Calculated properties

Task: estimate the HSE06 result for Ta replacing Ga in wurtzite GaAs (on 1 of 24 sublattice sites).
Answer: substitution energy 2.36 eV

Q: What does PBEsol give for Hf replacing Zr (site 2 of 2) in ZrMoN2 in No. 148 (on 1 of 12 sublattice sites)?
A: The substitution energy is -0.03 eV.